DFT results

We ran DFT-LDA on the (111) facet of vacancy-ordered double perovskite Rb2SnBr6 (Fm-3m) (12.7 Å slab) and found that its computed band gap is 0.88 eV. We ran GW (G₀W₀@PBE) on Tl3SbS4 (I-43m) and found that its computed band gap is 2.29 eV. When the (100) surface of Ga2Al3P2As3 (Imm2) (4.0 Å film) is calculated with DFT (PBEsol), the computed band gap is 1.95 eV. We ran WC on RuNi (R-3m) and found that its computed band gap is 0.00 eV. When GeS2 (Fdd2) is calculated with HSE06 hybrid DFT, the computed band gap is 3.60 eV. When GeS2 (amorphous, glass) is measured, the optical gap is 3.2 eV (approximate). When CaCd2As2 (P-3m1) is calculated with DFT (PBE), the computed band gap is 0.21 eV. We ran DFT-LDA on the (11-20) facet of AgCuBr2 (P3m1) (4.2 Å slab) and found that its computed band gap is 1.29 eV. We ran DFT (PBE) on the (110) facet of ordered Mg0.5Zn0.5O (P4/mmm) (8.6 Å slab) and found that its computed band gap is 1.18 eV. Experiment gives Mg0.5Zn0.5O (alloy) a band gap of 4.5 eV (film). We ran revPBE on the (100) surface of TiNiSi2 (Pmn21) (7.6 Å film) and found that its computed band gap is 0.00 eV. When the (11-20) surface of Cs4CdAsP (R3m) (12.4 Å film) is calculated with HSE06@PBE, the computed band gap is 0.96 eV. We ran DFT-LDA on the (0001) surface of hcp Sc (P63/mmc) (10.3 Å film) and found that its computed band gap is 0.00 eV. Experimentally, bulk Sc (P63/mmc) has a band gap of 0 eV (a metal, no gap). We ran r2SCAN meta-GGA on CaCoSi2O6 pyroxene and found that its computed band gap is 1.31 eV.